DFT results

We ran r2SCAN on InNi5Co4 (P4/mmm, no. 123) and found that its net magnetic moment μ is 1.1 Bohr magnetons per atom. When VO (F-43m, no. 216) is calculated with RPA@r2SCAN (remark: not the ground state), the ΔE relative to R-3m is 127.2 meV atom⁻¹. We ran r2SCAN+D3(BJ) on Ga2In4Te3Se3 (P3m1, no. 156) and found that its V/N is 31 Å^3/atom. When CuTl5O2Te (P4/mmm, no. 123) is calculated with PBEsol (remark: without LO-TO splitting), the maximum zone-center phonon frequency (no LO-TO splitting) is 609 cm-1.